DFT results

Crystal	Space group	Case	Method	Remark	Change in relaxed ideal work of fracture per Sb atom (energy at the new surface minus that in the bulk, negative if embrittling) [eV]	Relative shift of the relaxed separation work from the pure-crystal value [%]
iron	Im-3m, cubic	cleavage fracture on a (110) plane decorated with Sb_Fe substitutional defects, 1 Sb per 4 primitive in-plane unit cells (planar density 4.55 × 10¹⁴ cm⁻²), electrically neutral cell, fracture plane between layers initially 1.97 Å apart	DFT-PBEsol	this method missed its lab check	-2.58	-32.0